First-principles data

## tetragonal Y₂Sb [I4/mmm, no. 139]
r2SCAN+rVV10 results
Y 4d contribution to N(EF) in states per eV per Y atom: 1.07
Sb 5s contribution to N(EF) in states per eV per Sb atom: 0.010
Sb 5p contribution to N(EF) in states per eV per Sb atom: 0.080

## monoclinic K₃Sb₂ [C2/c, no. 15]
r2SCAN+rVV10 results
Sb 5s contribution to N(EF) in states per eV per Sb atom: 0.005
Sb 5p contribution to N(EF) in states per eV per Sb atom: 1.77

## Cu2TiIn [P63/mmc]
r2SCAN results
Cu 3d contribution to N(EF) in states per eV per Cu atom: 0.080
Ti 3d contribution to N(EF) in states per eV per Ti atom: 1.08
In 5s contribution to N(EF) in states per eV per In atom: 0.013
In 5p contribution to N(EF) in states per eV per In atom: 0.26

## orthorhombic Au₇Ag₂Pd₂ [Immm, no. 71]
r2SCAN results
Pd 4d contribution to N(EF) in states per eV per Pd atom: 0.34
Ag 4d contribution to N(EF) in states per eV per Ag atom: 0.069
Au 5d contribution to N(EF) in states per eV per Au atom: 0.088

## Ca2Pd3Bi2 [C2/m]
r2SCAN results
Ca 3d contribution to N(EF) in states per eV per Ca atom: 0.34
Pd 4d contribution to N(EF) in states per eV per Pd atom: 0.25
Bi 6s contribution to N(EF) in states per eV per Bi atom: 0.031
Bi 6p contribution to N(EF) in states per eV per Bi atom: 0.53

## tetragonal Ir₄TiY₂Ge₃ [P-4m2, no. 115]
r2SCAN results
Y 4d contribution to N(EF) in states per eV per Y atom: 0.61
Ti 3d contribution to N(EF) in states per eV per Ti atom: 1.05
Ir 5d contribution to N(EF) in states per eV per Ir atom: 0.33
Ge 4s contribution to N(EF) in states per eV per Ge atom: 0.036
Ge 4p contribution to N(EF) in states per eV per Ge atom: 0.31

## monoclinic La₆GeSb₂Se₃ [C2/m, no. 12]
r2SCAN+rVV10 results
Se 4p contribution to N(EF) in states per eV per Se atom: 0.048

## tetragonal Ga₄Ag₄Cu [I4/mmm, no. 139]
r2SCAN results
Cu 3d contribution to N(EF) in states per eV per Cu atom: 0.096
Ag 4d contribution to N(EF) in states per eV per Ag atom: 0.059
Ga 4s contribution to N(EF) in states per eV per Ga atom: 0.12
Ga 4p contribution to N(EF) in states per eV per Ga atom: 0.32